r²SCAN ΔSCF on r²SCAN+rVV10 geometries run on Ir(111), with a quarter layer of O in fcc hollows (2×2), Ti atom (bonded to 4 N, and to O of the surface) of intact adsorbed Ti(NMe2)4, coverage 0.98 per nm² (remark: its lab check passed, but had no case like this; partly dissociated, with a bond stretched by over 18%; its calibration, in a metal, may not carry over; less sure for a transition metal in a compound) finished: core-level Ti 2p3/2 binding energy (from the Fermi level, calibrated to one measured line) = 455.29 eV
r²SCAN+rVV10 run on adsorbed WOCl4 on clean Pnma NiSi(010), with b the shortest cell edge, coverage 0.89 × 10¹⁴ cm⁻², molecular state (remark: the thin slab distorts; the surface is metastable, as it has a lower form; at best metastable, as a reacted form is lower in r2SCAN+rVV10) finished: net Bader charge on the adsorbate = -1.78 e, work function change on adsorption = 0.57 eV
r²SCAN+rVV10 run on amorphous silicon oxycarbide with 9% C and no H (modelled as Si42C10O64), one triplet O2 molecule, at one cell's bottleneck, in a ring of 9 Si and 9 O atoms, centred 2.45 Å from the nearest atom of the undisturbed glass, closest contact O to O 2.53 Å (remark: not checked against measurements; the glass is a bond-switching model; the search can miss sites where the gas takes an electron or reacts) finished: barrier to permeation (highest point of the easiest path through the glass, relative to the free gas) = 0.09 eV, barrier to diffusion (highest point of the easiest path through the glass, relative to the lowest site) = 0.38 eV, zero-point correction to the barrier to permeation = 0.04 eV
RPBE//rev-vdW-DF2 run on dissociation of adsorbed AlHCl into adsorbed AlH and Cl on Mo(110) (remark: further bonds break past the saddle) finished: activation barrier from the adsorbed reactant = 0.67 eV